ordered Cd0.6Hg0.4S (R3m) / M08-HX / calculated band gap 3.36 eV
Cu2Lu2STe3 (C2), on the lattice of Cu2In2STe3 / DFT (r2SCAN) / calculated band gap 1.27 eV
Rh-Pt-Zn compound RhPt3Zn4 (P4/mmm) / HSEsol / calculated band gap 0.00 eV
CHfNV (P-6m2), on the lattice of HfNbCN / mBEEF / calculated band gap 0.00 eV
Ca7MgSeSTe6 (Pm) / DD-RSH-CAM / calculated band gap 3.84 eV
H4Rb4S3Te (P1), on the lattice of K4H4TeS3 / PBE0 / calculated band gap 2.87 eV
YRu2P2 (I4/mmm), on the lattice of ScRu2P2 / r2SCAN+rVV10 / calculated band gap 0.00 eV
Al3As3In2P2 (Imm2) / hybrid DFT (HSE06) / calculated band gap 1.92 eV
titanium(IV) oxide (TiO2) (Fd-3m) / RS-DDH / calculated band gap 6.35 eV; vs expt.: TiO2 (phase not stated): band gap 3.03 eV (0 K)
yttrium gold germanide YAu2Ge2 (I4/mmm), at 6 GPa / HSEsol / calculated band gap 0.00 eV
GdPd2In (Immm) / HISS / calculated band gap 0.00 eV
Ni7Ge (Fm-3m), +2.4% biaxial strain in the (001) plane / PBEsol+DMFT / calculated band gap 0.00 eV